Comparing methods with experiment: density

ZrF4·3H2O (P-1)
- calculated, r2SCAN+rVV10: 2.94 g/cm³
- lab: 2.792 g/cm³ (single crystal)

Ti5O9 (P-1)
- calculated, r2SCAN+U: 4.25 g/cm³
- calculated, HSE06: 4.3 g/cm³
- calculated, r2SCANh: 4.32 g/cm³
- calculated, r2SCAN: 4.31 g/cm³
- lab: 4.31 g/cm³ (triclinic, X-ray density)

Fe3C-type Pt3Si
- calculated, r2SCAN: 17.17 g/cm³
- calculated, PBEsol: 17.44 g/cm³
- calculated, PBE: 16.78 g/cm³
- lab: 17.19 g/cm³ (β, CFe3 type)

CoBe12 (I4/mmm)
- calculated, PBEsol: 2.683 g/cm³
- calculated, PBE: 2.65 g/cm³
- calculated, r2SCAN: 2.67 g/cm³
- lab: 2.493 g/cm³ (X-ray density)

cuprite-structure Ag2O
- calculated, LDA: 7.707 g/cm³
- lab: 7.14 g/cm³ (298 K)
- lab: 7.143 g/cm³
- lab: 7.22 g/cm³ (cubic, 298 K)

ThSiO4 (I41/amd)
- calculated, PBE: 6.54 g/cm³
- calculated, HSE06: 6.69 g/cm³
- calculated, PBE0: 6.69 g/cm³
- calculated, r2SCAN: 6.65 g/cm³
- calculated, r2SCAN+rVV10: 6.7 g/cm³
- lab: 6.668 g/cm³ (thorite, X-ray)
- lab: 6.696 g/cm³ (thorite, X-ray)
- lab: 6.7 g/cm³ (tetragonal, 298 K)

alacránite (As8S9) (P2/c)
- calculated, HSE06+D3: 3.72 g/cm³
- lab: 3.43 g/cm³ (alacranite, calculated from cell, X-ray cell)

HfCr2 (P63/mmc)
- calculated, r2SCAN: 10.44 g/cm³
- lab: 10.2 g/cm³ (C14)

IrAs3 (Im-3)
- calculated, r2SCAN: 8.97 g/cm³
- calculated, PBE: 8.76 g/cm³
- calculated, r2SCAN+rVV10: 9.05 g/cm³
- lab: 9.12 g/cm³ (skutterudite)

Li8ZrO6 (R-3)
- calculated, r2SCAN: 3.04 g/cm³
- calculated, PBEsol: 3.04 g/cm³
- calculated, PBE: 2.957 g/cm³
- calculated, HSE06: 3.05 g/cm³
- lab: 2.99 g/cm³

Cs2TiF6 (P-3m1)
- calculated, r2SCAN: 4.28 g/cm³
- calculated, HSE06: 4.08 g/cm³
- calculated, PBEsol: 4.339 g/cm³
- calculated, LDA: 4.761 g/cm³
- calculated, PBE: 3.95 g/cm³
- lab: 4.1 g/cm³

K2CrO4 (Pnma)
- calculated, r2SCAN+rVV10: 2.88 g/cm³
- calculated, r2SCAN: 2.79 g/cm³
- lab: 2730 kg/m³, or 2.73 g/cm³ (298 K)
- lab: 2.74 g/cm³ (tarapacaite, synthetic)
- lab: 2.7 g/cm³ (tarapacaite)